{"compound": "tetragonal BaCaPb", "space_group": "P4/nmm", "method": "HISS", "remark": "without LO-TO splitting", "ω_max(Γ) [cm⁻¹]": 193}
{"compound": "orthorhombic AgCu3", "space_group": "Pmmn", "method": "MACE-MPA-0 (machine-learned potential)", "mean atomic volume [A^3/atom]": 13.6}
{"compound": "orthorhombic Fe4GaOs2Sn", "space_group": "Amm2", "method": "PBEsol", "density of states N(E) averaged over approximately E_F ± 0.2 eV [states/eV per atom]": 0.951, "spin polarization around the Fermi energy [%]": -13.70, "largest single-site spin moment (m_max) [μB]": 2.209}
{"compound": "rhombohedral MgSSe4Zn4", "space_group": "R3m", "system": "-1.5% biaxial strain in the (10-10) plane", "method": "PBEsol", "directional harmonic mean hole mass ⟨1/m_h*⟩⁻¹ [m0]": 0.315, "energy relative to the unstrained structure [meV/atom]": 3.696, "mean in-plane stress (negative in compression) [GPa]": -1.661}
{"compound": "trigonal GaIn7S3Se5", "space_group": "P3m1", "system": "at 1.5 GPa", "method": "r2SCANh", "calculated direct band gap [eV]": 1.283}
{"compound": "tetragonal Fe5GeV4", "space_group": "P4/mmm", "method": "PBEsol", "remark": "doubtful", "R at 589 nm [%]": 62.51}
{"compound": "trigonal As6Cu6Hf2Zr", "space_group": "P-31m", "method": "SOGGA11", "remark": "doubtful: it includes the strain energy of another functional's geometry", "formation energy [eV/atom]": -0.63}
{"compound": "HgMn3Se3Te", "space_group": "P3m1", "system": "spins ferromagnetic", "method": "r2SCAN", "largest single-site spin moment (m_max) [μB]": 4.568}
{"compound": "rhombohedral La2O6SrTi", "space_group": "R-3", "method": "HSE06", "calculated E_gap [eV]": 4.80}
{"compound": "hexagonal CMgMoTi", "space_group": "P6_3mc", "method": "HISS", "mean atomic volume [A^3/atom]": 14.3}
{"compound": "trigonal Al2La3O9Ti", "space_group": "P-3m1", "system": "at 12 GPa", "method": "EV93", "net spin moment [μB per atom]": 0.07}
{"compound": "SnTeS4", "space_group": "P2/m", "method": "rev-vdW-DF2", "bulk elastic modulus [GPa]": 32}
{"compound": "half-Heusler HfPtPb", "space_group": "F-43m", "method": "AM05", "lowest optical-branch frequency at the BZ center (negative for an imaginary mode) [cm⁻¹]": 130.8}
{"compound": "hexagonal Co7V", "space_group": "P-6m2", "method": "optB86b-vdW", "remark": "doubtful", "net spin moment [μB per atom]": 0.94}
{"compound": "tetragonal Al3FeRu4", "space_group": "P4/mmm", "system": "-1.5% uniaxial strain along [001]", "method": "MS-PBEl", "density of states N(E) averaged over approximately E_F ± 0.4 eV [states/eV per atom]": 0.572, "largest single-site spin moment (m_max) [μB]": 2.331}
{"compound": "tetragonal strontium trisulfide", "space_group": "P-42_1m", "method": "AM05", "Debye temperature derived from elastic moduli [K]": 348.2}
{"compound": "trigonal BiBrPo", "space_group": "P3m1", "system": "+3% uniaxial strain along [11-20]", "method": "PET-MAD-S 1.6+D3(BJ) (machine-learned potential)", "mean atomic volume [A^3/atom]": 35.5}
{"compound": "cubic AgRh7", "space_group": "Fm-3m", "system": "-2.4% biaxial strain in the (001) plane", "method": "GFN1-xTB (tight binding)", "energy relative to the unstrained structure [meV/atom]": 13.63, "mean in-plane stress (negative in compression) [GPa]": -6.439}
{"compound": "tetragonal ClHTl2", "space_group": "P4/mmm", "method": "HSE06", "formation energy [eV/atom]": -0.20}
{"compound": "tetragonal CuOs2Rh5", "space_group": "I4/mmm", "system": "on the lattice of Fe2Rh5Cu", "method": "mBEEF", "density of states N(E) averaged over approximately E_F ± 0.4 eV [states/eV per atom]": 1.151}
{"compound": "rhombohedral Fe3Mn2Ni3", "space_group": "R-3m", "method": "PBEsol", "remark": "doubtful", "net spin moment [μB per atom]": 0.50}
{"compound": "chalcopyrite-type zinc silicon phosphide", "system": "-2.4% biaxial strain in the (110) plane, other dimensions held", "method": "HSE06", "calculated direct band gap [eV]": 1.741, "directional harmonic mean hole mass ⟨1/m_h*⟩⁻¹ [m0]": 0.296, "energy relative to the unstrained structure [meV/atom]": 16.36, "mean in-plane stress (negative in compression) [GPa]": -6.009, "experimental value": "unstrained ZnSiP2 (I-42d): hole mass = 0.4 m_e; unstrained ZnSiP2 (chalcopyrite, I-42d): smallest direct gap = 2.98 eV (A transition, pseudodirect material)"}
{"compound": "monoclinic KO3Ru", "space_group": "P2_1/c", "system": "-0.5% biaxial strain in the (001) plane", "method": "PBEsol", "remark": "doubtful: the cell isn't fully relaxed", "calculated E_gap [eV]": 0.00}
{"compound": "trigonal CaCl6NaSb", "space_group": "P312", "method": "MACE-MPA-0+D3(BJ) (machine-learned potential)", "formation energy [eV/atom]": -1.81}